At the r²SCAN+SOC level, orthorhombic ordered Ta0.8Nb0.2W in Cmmm, No. 65 (remark: doubtful: it includes the strain energy of another functional's geometry) shows an enthalpy of mixing ΔH_mix from the I4/mmm end members Ta2W3 and Ta2Nb3 of 11.65 meV/atom.